DFT results

When Li2CaSi4S4 [No. 164] is calculated with HSEsol, the net magnetic moment μ is 0.0 μB per atom.
When Lu2CrTaO7 [No. 91] is calculated with r²SCAN+U (remark: the magnetic order is undecided), the net magnetic moment μ is 0.3 μB per atom.
We ran r²SCAN+U on NiNb2O6 [No. 14] and found that its net magnetic moment μ is 0.0 μB per atom.
We ran vdW-DF3-opt2 on Rb4Pd2PoSe2S [Pmma] and found that its net magnetic moment μ is 0.0 μB per atom.
We ran r²SCAN on Rb2Si4O9 [No. 2] and found that its net magnetic moment μ is 0.0 μB per atom.